Calculated properties

SrMg(CO<sub>3</sub>)<sub>2</sub> (R-3, rhombohedral) | r2SCAN | magnetization M: 0.00 μ_B/atom
(111) Ag<sub>2</sub>Au<sub>2</sub>In surface (C2/c, monoclinic) | r2SCAN | specific surface energy: 0.87 J/m2
Ta<sub>2</sub>CrB<sub>2</sub> (P4/mbm, tetragonal) | r2SCAN | shear modulus G: 224 GPa | tensile modulus: 536 GPa
(110) Ag<sub>2</sub>GaBSe<sub>4</sub> surface (I-4, tetragonal) | r2SCAN | specific surface energy: 0.55 J/m2
rosiaite-type PbSb<sub>2</sub>O<sub>6</sub> | r2SCAN | shear modulus G: 48 GPa | tensile modulus: 124 GPa
Tl<sub>2</sub>Cr<sub>3</sub>Te<sub>6</sub> (C2/m, monoclinic) | r2SCAN+rVV10 | density: 6.74 g/cc | formation energy ΔE<sub>cp</sub> relative to the most competing phases: 4 meV per atom | E<sub>coh</sub>: 3.21 eV atom⁻¹ | electronic density of states at the Fermi level N(E<sub>F</sub>): 0.20 per eV per atom
(40-1) Bi<sub>3</sub>Se<sub>2</sub>S<sub>2</sub> surface (C2/m, monoclinic) | r2SCAN+rVV10 | specific surface energy: 0.26 J/m2
(40-1) RaPd<sub>3</sub>P<sub>2</sub> surface (C2/m, monoclinic) | r2SCAN | specific surface energy: 0.66 J/m2
HfZrSb (Pnma) | r2SCAN | formation enthalpy: -0.65 eV atom⁻¹
Ba<sub>2</sub>BN<sub>2</sub>Br (R-3m, rhombohedral) | HSE06 | theoretical min. direct gap: 3.99 eV
ZnBeGe2N4 (Pc) | r2SCAN | magnetization M: 0.00 μ_B/atom
Ta<sub>2</sub>V<sub>2</sub>C<sub>3</sub> (C2/m, monoclinic) | r2SCAN | magnetization M: 0.00 μ_B/atom
Magnéli phase V<sub>5</sub>O<sub>9</sub> | r2SCAN+U | shear modulus G: 91 GPa | tensile modulus: 236 GPa
pyroxmangite (MnSiO<sub>3</sub>) (P-1, triclinic) | r2SCAN+U (remark: the magnetic order is undecided) | largest atomic magnetic moment: 4.26 μB | magnetisation μ<sub>0M</sub>: 0.00 T | min(E<sub>non</sub>-FM) − E<sub>FM</sub>: -7 meV per magnetic atom
CaSb<sub>2</sub>O<sub>6</sub> (Pbcn, orthorhombic) | HSE06 | formation enthalpy: -1.77 eV atom⁻¹
LiCa3RuO6 (R-3c), (01-12) surface | r2SCAN | specific surface energy: 1.18 J/m2